DFT results

Compound & Symmetry & System & Functional & Theoretical bandgap [eV] & expt. \\
\hline
GeP2O6F2 & P-3, #147 & - & HSE06+D3(BJ) & 7.32 & - \\
Au2CoSn & F-43m, #216 & - & DFT-HSE06 & 0.00 & - \\
InGaMgO4 & R3m, #160 & - & HISS & 4.87 & - \\
Cr3Ge & Pm-3n & +1% uniaxial strain along [111] & DFT-HSE06 & 0.00 & unstrained Cr3Ge (A15, Pm-3n): band gap = 0 eV (a metal, no gap) \\
Ru2PtAl3 & P4/mmm, #123 & - & HSE12 & 0.00 & - \\
NiGe2P3 & Cm & - & SCAN & 0.00 & - \\
Mo4Se6TeS & P1 & - & r2SCAN+D3(BJ)-ATM & 0.00 & - \\
Hf3Te2 & I4/mmm & +2.4% biaxial strain in the (001) plane, other dimensions held & HSE12 & 0.00 & - \\
PbSn2HgTe4 & Imma, #74 & Imma order with 62% unlike pairs & DFT-HSE06 & 0.00 & - \\
Pb5S2SeTe2 & I4mm, #107 & at 4 GPa & DFT (LDA) & 0.00 & - \\
HfRhGa & P-62m, #189 & - & optB88-vdW & 0.00 & - \\
Sr2Pd3CdBi4 & P-4m2, #115 & - & DFT-HSE06 & 0.00 & - \\